With r2SCAN, we obtain for RbSbO₂ (C2/c) a mean phonon frequency (Rb) of 82 cm-1, a mean phonon frequency (Sb) of 161 cm-1 and a mean phonon frequency (O) of 381 cm-1.
Calculations on Ba₂Bi₂O₅ (P2₁/c) with r2SCAN yield a mean phonon frequency (Ba) of 97 cm-1, a mean phonon frequency (Bi) of 112 cm-1 and a mean phonon frequency (O) of 322 cm-1.